## InZnZr4N2 (P-6m2, hexagonal)
SevenNet-0 (machine-learned potential) results
bulk modulus: 129 GPa

## Cd3SbClI2 (Pm, monoclinic)
HSE12s results
bulk modulus: 17 GPa

## Sr2SiO4 (I4/mmm, tetragonal)
AM05 results
bulk modulus: 133 GPa

## BeHgGe2As4 (I-42m)
PET-MAD-S 1.6 (machine-learned potential) results
bulk modulus: 66 GPa

## KLiZnSe2 (I-4m2)
PET-OMAD-S (machine-learned potential) results
bulk modulus: 28 GPa

## LaLuS2 (P4/mmm)
MACE-MPA-0 (machine-learned potential) results
bulk modulus: 91 GPa

## AlNaS2 (R3m, rhombohedral)
DFT-PBEsol results
bulk modulus: 63 GPa

## MgScNi4 (F-43m)
DFT-PBEsol results
bulk modulus: 152 GPa

## Ag2BaTe2 (I4/mmm, tetragonal)
DFT-PBEsol results
bulk modulus: 47 GPa

## Ga2Au3Ba (P6/mmm, hexagonal)
DFT-HSE06 results
bulk modulus: 66 GPa

## Ca2O2BrCl2 (C2/m, monoclinic)
DFT-PBEsol results
bulk modulus: 35 GPa

## Ca2Zn3Si (R-3m)
MACE-MPA-0 (machine-learned potential) results
bulk modulus: 62 GPa

## HfZrPb (P4/nmm)
DFT-PBEsol results
bulk modulus: 107 GPa

## BaSrCa4P4 (C2/m)
PET-OMat-S+D3(BJ) (machine-learned potential) results
bulk modulus: 42 GPa

## CuPt2Zr (I4/mmm, tetragonal)
EAM (force field) results
remark: doubtful: it relaxed to a cell whose proportions differ from the given one's by over 8%
bulk modulus: 164 GPa

## AgRuLa2C (P4/mmm, tetragonal)
vdW-DF2 results
bulk modulus: 80 GPa

## Ru3Ta4 (P6/mmm, hexagonal)
DFT-PBEsol results
bulk modulus: 261 GPa

## InLa2Si2 (Immm, orthorhombic)
PET-OMAD-S (machine-learned potential) results
bulk modulus: 69 GPa

## AuCs4Br2Cl (P2/m, monoclinic)
PET-MAD-S 1.6 (machine-learned potential) results
bulk modulus: 12 GPa

## Al4AsSb3 (Pmm2, orthorhombic)
DFT-PBEsol results
bulk modulus: 57 GPa

## Ga3ZnSr3Si2 (P-62m, hexagonal)
DFT-PBEsol results
bulk modulus: 49 GPa

## GaCuPt2 (Pmmm, orthorhombic)
MACE-MPA-0 (machine-learned potential) results
bulk modulus: 191 GPa

## Hg3STe2 (P3m1)
PET-OMat-S (machine-learned potential) results
bulk modulus: 36 GPa

## PdCaBaO4 (P2/m, monoclinic)
vdW-DF3-opt1 results
bulk modulus: 95 GPa